orthorhombic copper germanate (Pmma), Na incorporated on the Ge sublattice, substituted fraction x = 1/6
functional: r²SCAN+D3(BJ)
remark: not the ground state
total magnetic moment per cell: 5 Bohr magnetons
maximum local spin moment: 0.779 Bohr magnetons